DFT results

With SCAN, we obtain for the ordered Sc0.75In0.25N (010) surface (space group P21/m) (6.5 Å thick layer) an IP of 4.26 eV.
With DFT (PBEsol), we obtain for the (11-20) surface plane of mercury zinc telluride (HgZn2Te3) (space group P3m1) (4.4 Å thick layer) an IP of 5.27 eV.